r2SCAN meta-GGA predicts that NaSiBO4 [Pca2_1, no. 29] has a formation energy from the elements of -2.72 eV atom⁻¹.
r2SCAN+D4 predicts that LuBiTe3 [P3m1, no. 156] has a total magnetic moment per atom of 0.00 μ_B/atom.
r2SCAN meta-GGA predicts that Na2Pd3Se4 [Fmmm] has an atomic volume of 25.4 A^3/atom.
r2SCAN+rVV10 gives BaRuCl6 [R-3m, no. 166] a largest site-resolved magnetic moment of 1.28 μ_B, a saturation magnetisation μ_0M_s of 0.00 T and a lowest energy among non-FM spin configurations, referenced to FM of -16 meV per magnetic atom.
PBE force theorem predicts that VMnNi2Sb2 [I-42d, no. 122] (transition: Curie) has a paramagnetic Curie temperature θ_p (force theorem) of 467 K, a magnon bandwidth W (force theorem) of 210 meV and a spin-wave stiffness constant (magnetic force theorem) of 326 meV Å².
r2SCAN meta-GGA gives GdHfRu6B4 [Pmmm, no. 47] a largest site-resolved magnetic moment of 7.10 μ_B, a saturation magnetisation μ_0M_s of 0.49 T, a magnitude of the spin polarisation of the Fermi-level density of states of 4 % and a lowest energy among non-FM spin configurations, referenced to FM of 4 meV per magnetic atom.
r2SCAN+rVV10 predicts that CsCrF3 [P3121] has an atomic volume of 16.1 A^3/atom.
r2SCAN+U+rVV10 gives manganic phosphate (MnPO4) [Pnma, no. 62] an atomic volume of 11.2 A^3/atom.